DFT results

Calculations on trigonal AlTe (space group No. 164) with r²SCAN+D3(BJ) yield a min. optical phonon freq. at Γ (imag. as negative) of 50.82 cm^-1.